Computed values

Crystal	Space group	System	Method	Result
Al2SnSe	I-42d	+3% biaxial strain in the (110) plane, other dimensions held	vdW-DF2	elastic strain energy 13.18 meV atom⁻¹; half-trace of the in-plane stress tensor (compression negative) 2.221 GPa
AuNa3O	#221	+1% biaxial strain in the (001) plane	WC	elastic strain energy 1.041 meV atom⁻¹; half-trace of the in-plane stress tensor (compression negative) 0.885 GPa
MgCO3	P321	+1% uniaxial strain along [0001]	MS0	elastic strain energy 0.335 meV atom⁻¹; uniaxial stress (tension positive) 1.523 GPa
sanmartinite (O4WZn)	-	+2.4% uniaxial strain along [001], other dimensions held	DFT-r2SCAN	elastic strain energy 5.696 meV atom⁻¹; uniaxial stress (tension positive) 6.780 GPa
AgBC4N4	#215	-3% uniaxial strain along [001], other dimensions held	DFT-r2SCAN	elastic strain energy 2.154 meV atom⁻¹; uniaxial stress (tension positive) -1.239 GPa
ordered Cd0.25Zn0.75Se0.5Te0.5	#6	-3.6% biaxial strain in the (010) plane	SOGGA	elastic strain energy 21.20 meV atom⁻¹; half-trace of the in-plane stress tensor (compression negative) -3.465 GPa
AgH6Rb2Rh	#164	-1.5% biaxial strain in the (0001) plane	DFT-r2SCAN	elastic strain energy 1.111 meV atom⁻¹; half-trace of the in-plane stress tensor (compression negative) -0.754 GPa
CuPt-ordered In0.5Al0.5P	-	-3% biaxial strain in the (0001) plane	DFT-r2SCAN	elastic strain energy 23.07 meV atom⁻¹; half-trace of the in-plane stress tensor (compression negative) -5.552 GPa
F6RbTc	#225	+2% biaxial strain in the (110) plane	WC	elastic strain energy 1.212 meV atom⁻¹; half-trace of the in-plane stress tensor (compression negative) 0.344 GPa
AgAsCs2	#63	+4.5% biaxial strain in the (001) plane, other dimensions held	DFT-r2SCAN	elastic strain energy 17.39 meV atom⁻¹; half-trace of the in-plane stress tensor (compression negative) 1.459 GPa
BiCa2O6Sc	#146	+2.25% shear strain between [0001] and [11-20]	DFT-r2SCAN	elastic strain energy 1.536 meV atom⁻¹; τ 1.654 GPa
Mg2O4Si	#164	+3.6% uniaxial strain along [11-20], other dimensions held	PET-OMat-S (machine-learned potential)	elastic strain energy 6.236 meV atom⁻¹; uniaxial stress (tension positive) 4.890 GPa
Br6PRb	#12	+1.5% biaxial strain in the (001) plane	DFT (LDA)	elastic strain energy 0.854 meV atom⁻¹; half-trace of the in-plane stress tensor (compression negative) 0.295 GPa
ordered In0.5Al0.5P0.25As0.75	#115	+2% biaxial strain in the (110) plane, other dimensions held	r2SCAN+D4	elastic strain energy 9.337 meV atom⁻¹; half-trace of the in-plane stress tensor (compression negative) 2.908 GPa
CSi	#12	-3.6% uniaxial strain along [100]	PET-OMat-S (machine-learned potential)	elastic strain energy 16.32 meV atom⁻¹; uniaxial stress (tension positive) -13.04 GPa
zinc-blende BN	-	+1.2% uniaxial strain along [001]	PET-MAD-S 1.6 (machine-learned potential)	elastic strain energy 1.781 meV atom⁻¹; uniaxial stress (tension positive) 8.055 GPa
HgMoO4	C2/c	+1.2% biaxial strain in the (100) plane	vdW-DF3-opt1	elastic strain energy 0.864 meV atom⁻¹; half-trace of the in-plane stress tensor (compression negative) 0.998 GPa
α-Sn	Fd-3m	+2.25% shear strain between [110] and [001]	PET-OMAD-S (machine-learned potential)	elastic strain energy 1.279 meV atom⁻¹; τ 0.522 GPa
ordered Sn0.0625Ge0.75Si0.1875	#156	-1.5% biaxial strain in the (0001) plane	DFT-PBEsol	elastic strain energy 5.152 meV atom⁻¹; half-trace of the in-plane stress tensor (compression negative) -2.394 GPa
rhombohedral KNbO3	R3m	+4.5% uniaxial strain along [11-20]	BLYP	elastic strain energy 6.073 meV atom⁻¹; uniaxial stress (tension positive) 3.826 GPa
AgCsPo	#129	+3% biaxial strain in the (001) plane	DFT-r2SCAN	elastic strain energy 5.977 meV atom⁻¹; half-trace of the in-plane stress tensor (compression negative) 0.844 GPa
O4Pb3	#55	+4.5% uniaxial strain along [010]	DFT-PBEsol	elastic strain energy 7.417 meV atom⁻¹; uniaxial stress (tension positive) 3.021 GPa
ordered In0.25Ga0.75P0.75Sb0.25	#6	+4.5% shear strain between [010] and [100]	BEEF-vdW	elastic strain energy 5.464 meV atom⁻¹; τ 1.577 GPa
Hf2S2Se4Zr	#12	-2% biaxial strain in the (001) plane	PET-OMat-S+D3(BJ) (machine-learned potential)	elastic strain energy 4.929 meV atom⁻¹; half-trace of the in-plane stress tensor (compression negative) -1.748 GPa